## SrMg2Sb2(10-11) [P-3m1], Mg termination above Sb
r²SCAN+rVV10 results
surface energy γ: 0.6 J/m²

## GdTa3O9(10-1) [P2_1/m], 2 O termination above Gd and O
DFT (r2SCAN) results
surface energy γ: 1.2 J/m²

## Heusler Ru2MnSi [Fm-3m], (110) surface, ending in Ru2MnSi over Ru2MnSi
DFT (r2SCAN) results
surface energy γ: 2.4 J/m²

## AlB2-type YB2(10-11), B termination above Y
DFT (r2SCAN) results
surface energy γ: 1.8 J/m²